With RPBE, we obtain for S diffusion along the Σ11 (113)[1-10] symmetric tilt grain boundary in fcc Ag (remark: the same calculation in r2SCAN missed its lab check) a segregation energy referenced to the solute's lowest-energy site in bulk Ag (negative values favor segregation) of -0.08 eV.